r2SCAN gives NiAs-type chromium monotelluride a DOS near E$_{F}$ (about ±0.2 eV) of 0.396 states/eV per atom, an avg. Fermi velocity v$_{F}$ of 4.208 10⁵ m/s, a spin polarization ratio near the Fermi energy of 68.00 % and a maximum spin magnetic moment on a single atom of 3.875 μ_B. As measured, CrTe (P63/mmc) has an ordered moment of 2.45 μB (NiAs type, for Cr).